First-principles data

| Compound | System | Method | Remark | Isotropic hyperfine parameter a for ³³S [MHz] | Dipolar part T of the ³³S hyperfine tensor (A∥ = A<sub>iso</sub> + 2T) [MHz] |
|---|---|---|---|---|---|
| aluminum nitride (AlN) | vacancy-S pair (Va<sub>Al</sub>–S<sub>N</sub>), charge -1, spin 1/2, about C1 symmetry, nucleus: S with 3 Al at 2.21 to 2.24 Å, part of the defect, 3.0 Å from the atom with the most spin | DD-PBE0 on HSE06 geometries | the isotropic part lacks core polarization | 24.3 | 4.45 |